First-principles data

With PBEsol+SOC, we obtain for Fe3CoMnNi (No. 99) (+1.6% biaxial strain in the (001) plane) a magnetic moment of 1.82 Bohr magnetons per atom. Calculations on KVF2Cl2 (No. 123) with DFT (PBEsol) yield a magnetic moment of 0.33 Bohr magnetons per atom. Calculations on CrFe3Te4 (No. 215) with DFT-LDA yield a magnetic moment of 0.88 Bohr magnetons per atom. With TM, we obtain for WCo5 (No. 65) a magnetic moment of 0.84 Bohr magnetons per atom. Calculations on AgNiF4 (P21/c) (spins up-down-up-down) with r2SCAN meta-GGA yield a magnetic moment of 0.00 Bohr magnetons per atom. Calculations on BaMnS2O8 (R-3) with WC yield a magnetic moment of 0.42 Bohr magnetons per atom. With r2SCAN+rVV10, we obtain for CsRbMgCrH6 (No. 156) (spins alternating (0001) planes) a magnetic moment of 0.00 Bohr magnetons per atom. With WC, we obtain for RhCo7 (No. 225) a magnetic moment of 1.55 Bohr magnetons per atom.